Compound	Symmetry	Method	Remark	E_form [eV/atom]
orthorhombic RhPt3In	#63	rev-vdW-DF2	doubtful: it includes the strain energy of another functional's geometry	-0.2
hexagonal Nb3Te4	#176	OFR2	doubtful: it includes the strain energy of another functional's geometry	-0.5